{"formula": "tetragonal InAu12Pd3", "sg": "P4/mmm, tetragonal", "case": "Zn(Pd) defect (site 1 of 2), substituted fraction x = 1/6", "xc": "vdW-DF3-opt1", "density of states within about 0.4 eV of the Fermi level [states/eV per atom]": 0.342}
{"formula": "Zr2Nb3Fe", "sg": "R-3m", "xc": "r²SCAN+rVV10", "density of states within about 0.4 eV of the Fermi level [states/eV per atom]": 0.850}
{"formula": "cubic In2Y6O", "sg": "Fm-3m, cubic", "xc": "HSE06", "density of states within about 0.4 eV of the Fermi level [states/eV per atom]": 0.754}
{"formula": "Ca2Rh4Sn3Sb", "sg": "C222", "case": "Bi substituting for Sn (4-fold site), 1 in 9", "xc": "optB88-vdW", "density of states within about 0.4 eV of the Fermi level [states/eV per atom]": 0.551}
{"formula": "Zr5CN4", "sg": "Immm", "case": "neutral Zr vacancy (site 1 of 3), 30-atom cell", "xc": "GGA-PBEsol", "density of states within about 0.4 eV of the Fermi level [states/eV per atom]": 0.247}
{"formula": "tetragonal Al9Hf2Sc", "sg": "P4/mmm, tetragonal", "case": "v(Al)× defect (site 4 of 4), periodic cell with 24 atoms", "xc": "r²SCAN", "density of states within about 0.4 eV of the Fermi level [states/eV per atom]": 0.341}
{"formula": "Fe2IrCo2NiGa2", "sg": "P-4m2", "case": "Pd substituting for Ni, 1 in 4", "xc": "r²SCAN", "density of states within about 0.4 eV of the Fermi level [states/eV per atom]": 0.433, "spin polarisation near the Fermi level [%]": -27.22, "largest spin moment on one atom [μB]": 3.138}
{"formula": "monoclinic Sn3V2Te10", "sg": "C2/m, monoclinic", "xc": "r²SCAN", "density of states within about 0.4 eV of the Fermi level [states/eV per atom]": 0.560, "spin polarisation near the Fermi level [%]": 22.23, "largest spin moment on one atom [μB]": 1.804}
{"formula": "monoclinic Ag7Te3Se", "sg": "Cm, monoclinic", "xc": "HSE06", "density of states within about 0.4 eV of the Fermi level [states/eV per atom]": 0.303}
{"formula": "SrZrPI", "sg": "R3m", "xc": "r²SCAN", "remark": "doubtful: the average over energy may be far from the value at the Fermi level itself, and can even change the other way", "density of states within about 0.4 eV of the Fermi level [states/eV per atom]": 0.564}
{"formula": "trigonal AlAg7Au3", "sg": "P3, trigonal", "case": "v(Au)× defect, periodic cell with 33 atoms", "xc": "GGA-PBEsol", "density of states within about 0.4 eV of the Fermi level [states/eV per atom]": 0.293}
{"formula": "tetragonal Al5WNbTi", "sg": "P4/mmm, tetragonal", "case": "Re(W) defect, substituted fraction x = 1/4", "xc": "WC", "density of states within about 0.4 eV of the Fermi level [states/eV per atom]": 0.611}
{"formula": "tetragonal Pt6Mg2B", "sg": "P4/mmm, tetragonal", "xc": "r²SCAN+rVV10", "density of states within about 0.4 eV of the Fermi level [states/eV per atom]": 0.493}
{"formula": "trigonal Al10MoW", "sg": "P312, trigonal", "case": "v(Al)× defect (site 2 of 5), periodic cell with 36 atoms", "xc": "GGA-PBEsol", "remark": "doubtful: the average over energy may be far from the value at the Fermi level itself, and can even change the other way", "density of states within about 0.4 eV of the Fermi level [states/eV per atom]": 0.328}
{"formula": "tetragonal NiRu2B2", "sg": "P4/mbm, tetragonal", "xc": "SG4", "density of states within about 0.4 eV of the Fermi level [states/eV per atom]": 0.650}
{"formula": "Ti10TaNb", "sg": "C2/m", "xc": "GGA-PBEsol", "remark": "doubtful: it relaxed to a cell whose proportions differ from the given one's by over 8%", "density of states within about 0.4 eV of the Fermi level [states/eV per atom]": 1.543, "shear modulus (Hill average) [GPa]": 22.63, "Young's modulus (Hill average) [GPa]": 64.11, "highest zone-centre vibration of the computed cell [cm⁻¹]": 256.9, "energy of mixing from Ti5Ta and Ti5Nb in the Cmmm structure [meV/atom]": 0.246, "Poisson's ratio (Hill average)": 0.416}
{"formula": "tetragonal Ni9Si2Sb", "sg": "P4/mmm, tetragonal", "case": "Sb(Si)× defect, periodic cell with 48 atoms", "xc": "r²SCAN+rVV10", "remark": "doubtful: the average over energy may be far from the value at the Fermi level itself, and can even change the other way", "density of states within about 0.4 eV of the Fermi level [states/eV per atom]": 0.578}
{"formula": "tetragonal PtCoNb2", "sg": "P4/mmm, tetragonal", "case": "v(Co)× defect, periodic cell with 32 atoms", "xc": "TM", "density of states within about 0.4 eV of the Fermi level [states/eV per atom]": 0.844, "spin polarisation near the Fermi level [%]": -0.34, "net spin moment of the cell [μB]": 1.678, "largest spin moment on one atom [μB]": 1.043}
{"formula": "HfNb7Al2C6", "sg": "P3m1", "case": "Hg substituting for Al (next to 6 Al and 6 Nb), 12.5% Hg", "xc": "r²SCAN", "density of states within about 0.4 eV of the Fermi level [states/eV per atom]": 0.220}
{"formula": "tetragonal Al4Ga3Sr", "sg": "P4/mmm, tetragonal", "case": "Si(Al) defect, substituted fraction x = 1/16", "xc": "GGA-PBEsol", "density of states within about 0.4 eV of the Fermi level [states/eV per atom]": 0.286}
{"formula": "tetragonal manganese disilicide (MnSi2)", "sg": "I4/mmm, tetragonal", "xc": "HSE06", "density of states within about 0.4 eV of the Fermi level [states/eV per atom]": 0.147, "spin polarisation near the Fermi level [%]": 81.48, "largest spin moment on one atom [μB]": 1.329}
{"formula": "tetragonal RuVNb4", "sg": "P4/mmm, tetragonal", "case": "Cu(Ru) defect, substituted fraction x = 1/4", "xc": "GGA-PBEsol", "density of states within about 0.4 eV of the Fermi level [states/eV per atom]": 1.014}
{"formula": "tetragonal ZnPd6Zr", "sg": "P4/mmm, tetragonal", "case": "Zn(Pd)× defect (site 2 of 2), periodic cell with 32 atoms", "xc": "r²SCAN+rVV10", "density of states within about 0.4 eV of the Fermi level [states/eV per atom]": 0.444}
{"formula": "monoclinic Co3Ti", "sg": "C2/m, monoclinic", "case": "Hf(Ti) defect (site 1 of 2), substituted fraction x = 1/9", "xc": "vdW-DF2", "density of states within about 0.4 eV of the Fermi level [states/eV per atom]": 1.551, "spin polarisation near the Fermi level [%]": -0.29, "net spin moment of the cell [μB]": 0.175, "largest spin moment on one atom [μB]": 0.025}